DFT results

r²SCAN + SOC run on Cl₆Pb₂Pd [P2₁/c], p-type transport finished: maximum power factor per unit relaxation time (PF/τ) at 300 K = 7.7 ×10¹⁰ W/(m K² s), maximum power factor per unit relaxation time (PF/τ) at 600 K = 11 ×10¹⁰ W/(m K² s), maximum power factor per unit relaxation time (PF/τ) at 900 K = 11 ×10¹⁰ W/(m K² s)
HSE06 + SOC run on BaSn [Cmcm], p-type transport finished: maximum power factor per unit relaxation time (PF/τ) at 300 K = 0.63 ×10¹⁰ W/(m K² s), maximum power factor per unit relaxation time (PF/τ) at 600 K = 0.95 ×10¹⁰ W/(m K² s), maximum power factor per unit relaxation time (PF/τ) at 900 K = 0.82 ×10¹⁰ W/(m K² s)
r²SCAN + SOC run on F₂O₆P₂Ti [P-3m1], n-type carriers finished: maximum power factor per unit relaxation time (PF/τ) at 300 K = 8.5 ×10¹⁰ W/(m K² s), maximum power factor per unit relaxation time (PF/τ) at 600 K = 28 ×10¹⁰ W/(m K² s), maximum power factor per unit relaxation time (PF/τ) at 900 K = 45 ×10¹⁰ W/(m K² s)
r²SCAN + SOC run on Ba3Y(BO3)3 [R-3], holes (remark: The holes are so heavy that they may hop rather than move in bands, which the calculation assumes) finished: maximum power factor per unit relaxation time (PF/τ) at 300 K = 11 ×10¹⁰ W/(m K² s), maximum power factor per unit relaxation time (PF/τ) at 600 K = 11 ×10¹⁰ W/(m K² s), maximum power factor per unit relaxation time (PF/τ) at 900 K = 9.5 ×10¹⁰ W/(m K² s)
HSE06 + SOC run on YCuZnAs2 [P3m1], holes finished: maximum power factor per unit relaxation time (PF/τ) at 300 K = 5.1 ×10¹⁰ W/(m K² s), maximum power factor per unit relaxation time (PF/τ) at 600 K = 18 ×10¹⁰ W/(m K² s), maximum power factor per unit relaxation time (PF/τ) at 900 K = 37 ×10¹⁰ W/(m K² s)
HSE06 + SOC run on Ge₄SSe₃ [Pmn2₁], n-type carriers finished: maximum PF/τ at 300 K with a Seebeck coefficient of at least 100 μV/K in magnitude = 14 ×10¹⁰ W/(m K² s)
HSE06 + SOC run on Ca₇Cl₂H₁₂ [P-6], n-type carriers finished: maximum power factor per unit relaxation time (PF/τ) at 300 K = 8.4 ×10¹⁰ W/(m K² s), maximum power factor per unit relaxation time (PF/τ) at 600 K = 24 ×10¹⁰ W/(m K² s), maximum power factor per unit relaxation time (PF/τ) at 900 K = 34 ×10¹⁰ W/(m K² s)
r²SCAN + SOC run on Ba₄O₆Pt [R-3c], p-type transport finished: maximum power factor per unit relaxation time (PF/τ) at 300 K = 4.3 ×10¹⁰ W/(m K² s), maximum power factor per unit relaxation time (PF/τ) at 600 K = 5.6 ×10¹⁰ W/(m K² s), maximum power factor per unit relaxation time (PF/τ) at 900 K = 6.3 ×10¹⁰ W/(m K² s)
HSE06 + SOC run on Ag₃O₄P [Pmn2₁], p-type transport finished: maximum power factor per unit relaxation time (PF/τ) at 300 K = 15 ×10¹⁰ W/(m K² s), maximum power factor per unit relaxation time (PF/τ) at 600 K = 25 ×10¹⁰ W/(m K² s), maximum power factor per unit relaxation time (PF/τ) at 900 K = 29 ×10¹⁰ W/(m K² s)
HSE06 + SOC run on lucabindiite (As₄ClKO₆), n-type carriers finished: maximum power factor per unit relaxation time (PF/τ) at 300 K = 11 ×10¹⁰ W/(m K² s), maximum power factor per unit relaxation time (PF/τ) at 600 K = 33 ×10¹⁰ W/(m K² s), maximum power factor per unit relaxation time (PF/τ) at 900 K = 51 ×10¹⁰ W/(m K² s)
r²SCAN + SOC run on AlAs₂Li₃Mo₂O₁₄ [P-1], n-type carriers finished: maximum power factor per unit relaxation time (PF/τ) at 300 K = 8.1 ×10¹⁰ W/(m K² s), maximum power factor per unit relaxation time (PF/τ) at 600 K = 10 ×10¹⁰ W/(m K² s), maximum power factor per unit relaxation time (PF/τ) at 900 K = 9.2 ×10¹⁰ W/(m K² s)
HSE06 + SOC run on O₃SbY₃ [C2/m], p-type transport finished: maximum power factor per unit relaxation time (PF/τ) at 300 K = 18 ×10¹⁰ W/(m K² s), maximum power factor per unit relaxation time (PF/τ) at 600 K = 42 ×10¹⁰ W/(m K² s), maximum power factor per unit relaxation time (PF/τ) at 900 K = 65 ×10¹⁰ W/(m K² s)
r²SCAN + SOC run on CdNaO₄V [Cmcm], p-type transport finished: maximum power factor per unit relaxation time (PF/τ) at 300 K = 12 ×10¹⁰ W/(m K² s), maximum power factor per unit relaxation time (PF/τ) at 600 K = 28 ×10¹⁰ W/(m K² s), maximum power factor per unit relaxation time (PF/τ) at 900 K = 37 ×10¹⁰ W/(m K² s)
r²SCAN + SOC run on Ag₃AsCa₂O₆ [C2/m], p-type transport finished: maximum PF/τ at 300 K with a Seebeck coefficient of at least 100 μV/K in magnitude = 12 ×10¹⁰ W/(m K² s)
r²SCAN + SOC run on AuBaLaSeTe₂ [Cmcm], p-type transport (remark: The undoped crystal's own electrons and holes change the coefficient by 10 μV/K or more up to 10¹⁸ per cm³ at 900 K, and the second set's often at heavier doping and lower temperature too. Those values hang on the gap, and on giving electrons and holes the same relaxation time. r2SCAN usually makes a gap too narrow. HSE06 gives these bands a gap of 1.31 eV) finished: maximum PF/τ at 300 K with a Seebeck coefficient of at least 100 μV/K in magnitude = 3.3 ×10¹⁰ W/(m K² s)
HSE06 + SOC run on As₂SSe₂ [C2/m], n-type carriers finished: maximum power factor per unit relaxation time (PF/τ) at 300 K = 8.1 ×10¹⁰ W/(m K² s), maximum power factor per unit relaxation time (PF/τ) at 600 K = 19 ×10¹⁰ W/(m K² s), maximum power factor per unit relaxation time (PF/τ) at 900 K = 36 ×10¹⁰ W/(m K² s)